WC run on sphalerite zinc telluride, Sc incorporated on the Zn sublattice (Sc(Zn)), 1/16 substitution (remark: doubtful: it includes the strain energy of another functional's geometry) finished: energy of substitution = -0.41 eV
HSE run on ZrCuP₂ (#129), Au incorporated on the Cu sublattice (Au(Cu)), 1/8 substitution finished: energy of substitution = 0.96 eV
r²SCAN run on scandium oxide fluoride (#70), Ti incorporated on the Sc sublattice (Ti(Sc)), 1/8 substitution finished: energy of substitution = 2.19 eV
r²SCAN+D3(BJ)-ATM run on thortveitite-type scandium digermanate, As incorporated on the Ge sublattice (As(Ge)), 1/8 substitution finished: energy of substitution = 3.20 eV
GGA-PBEsol run on In₂AgMnTe₄ (#121), Mo incorporated on the Mn sublattice (Mo(Mn)), 1/4 substitution finished: energy of substitution = 1.94 eV
r²SCAN run on Cu₃AsS₄ (#215), Li incorporated on the Cu sublattice (Li(Cu)), 1/12 substitution finished: energy of substitution = -1.63 eV
r²SCAN run on NiRu₂B₂ (#127), Pt incorporated on the Ni sublattice (Pt(Ni)), 1/8 substitution finished: energy of substitution = 0.94 eV
HSE run on SnCu₂BeSe₄ (#82), Pb incorporated on the Sn sublattice (Pb(Sn)), 1/4 substitution (remark: doubtful: it includes the strain energy of another functional's geometry) finished: energy of substitution = 0.83 eV
SOGGA run on AlZn₂AgLa₄ (#166), Sn incorporated on the Al sublattice (Sn(Al)), 1/4 substitution (remark: doubtful: it includes the strain energy of another functional's geometry) finished: energy of substitution = -0.89 eV
r²SCAN run on TaYN₂ (#194), Gd incorporated on the Y sublattice (Gd(Y)), 1/8 substitution finished: energy of substitution = 0.46 eV
GGA-PBEsol run on cubic double perovskite strontium aluminum niobate, Rb incorporated on the Sr sublattice (Rb(Sr)), 1/8 substitution finished: energy of substitution = 4.85 eV
HSE run on ThPt4Ge12 (Im-3), Au substituting for Pt, 1 in 8 finished: energy of substitution = 1.34 eV
r²SCAN+D3(BJ)-ATM run on Rh₃La (#12), Ir incorporated on the Rh sublattice (Ir(Rh)) (site 3 of 3), 1/27 substitution finished: energy of substitution = -0.14 eV
PET-OMAD-S (machine-learned potential) run on SnSi₃C₂Ge₂ (#6), In incorporated on the Sn sublattice (In(Sn)) (site 1 of 2), 1/4 substitution finished: energy of substitution = 0.15 eV
HSE run on Ga₄Zr₅ (#193), Na incorporated on the Zr sublattice (Na(Zr)) (14-fold site), 1/20 substitution finished: energy of substitution = 2.11 eV
AM05 run on Sn₂Ir (#225), In incorporated on the Sn sublattice (In(Sn)), 1/16 substitution (remark: doubtful: it includes the strain energy of another functional's geometry) finished: energy of substitution = 0.20 eV